DFT results

compound; space group; case; theory; remark; result
CuZn₃Ga(1 0 0) slab; Cmcm, No. 63; 4.3 Å thick layer; DFT-r2SCAN; -; "mean nearest-neighbour distance 2.560 angstrom; slab thickness between the outermost nuclei 2.430 angstrom; smallest interatomic separation 2.547 angstrom"
SnSi₃C₂Ge₂; Pm, No. 6; neutral Si vacancy (site 5 of 6), 32-atom host supercell, chemical potentials taken from the elemental phases; DFT-HSE06; doubtful: it includes the strain energy of another functional's geometry; formation energy E_f 3.10 eV
Sr₈BiSb₂AsBr₄; Pm, No. 6; -; DFT-r2SCAN; -; heat of formation -1.75 eV per atom
Ti₃TaRu₂; P4/mmm, No. 123; neutral Ti vacancy (8-fold site), 24-site supercell; OFR2; -; electronic density of states near the Fermi level (within about 0.4 eV) 0.781 states/eV per atom
NiAu2; I4/mmm; -; DFT (LDA); doubtful: it includes the strain energy of another functional's geometry; heat of formation 0.05 eV per atom
SrAg6F8; R-3; Cl substituting for F (7-fold site), 1 in 24; DFT-r2SCAN; -; "a-axis length 9.461 angstrom; cell parameter along the c axis 9.282 angstrom; mean dopant-site bond length (CN = 7) 2.796 angstrom; atomic volume change ΔΩ/Ω0 2.329 %"
CsRbTe₃; Cc, No. 9; substitutional As impurity at the Te site (5-fold site), 1 out of 18; DFT-r2SCAN; -; "calculated maximum bandgap in the neighbourhood of the Fermi energy 0.463 eV; calculated energy of the lowest unoccupied state relative to the highest occupied state 0.463 eV"
InGeTe; R3̄m, No. 166; substitutional Al impurity at the In site, 1 out of 8; r²SCAN+D3(BJ); -; ΔE_sub -0.19 eV
W₄MoSi₁₀; C2/m, No. 12; -; SCAN+rVV10; doubtful: it includes the strain energy of another functional's geometry; heat of formation -0.33 eV per atom
BiTaO4; P-1; Zn substituting for Bi (site 2 of 2), 1 in 4; DFT-r2SCAN; -; "total spin moment ms of the cell 0.963 μ_B; largest atomic spin magnetic moment 0.118 μ_B"
PbGeSn₄S₄TeSe; Cm, No. 8; -; DFT-HSE06; -; calculated band gap Eg 1.21 eV
InTe; R3̄m, No. 166; nanosheet, 1-layer slab; optB86b-vdW; -; hole effective mass (harmonic mean over directions) 3.006 m_0